Simulation summary

Crystal  Symmetry  Case  Theory  Remark  0 K emission peak width (FWHM) for capture of a VBM hole by the -2 charge state [eV]
4H-SiC  P6<sub>3</sub>mc, No. 186  Cr atom occupying a Si lattice site, on the quasi-cubic site of Si, net spin 3 μB at charge -1 and 4 μB at charge -2  DD-r²SCAN  such values missed their lab check  0.39